Computed values

Crystal & System & Method & Remark & Passivation reaction energy (negative if exothermic) exchanging atoms with O2 molecules and grey As (Fermi level at mid-gap of GaAs) [eV] \\
\hline
an As dangling bond (backed by two Ga) with O in place of the As near the interface of Al2O3 on As-terminated GaAs(001) & 0.7 Å into the GaAs from interface 1, the upper As-terminated (001) face of GaAs against Al2O3 & HSE06 & one site in one model; not checked against measurements & -1.71 \\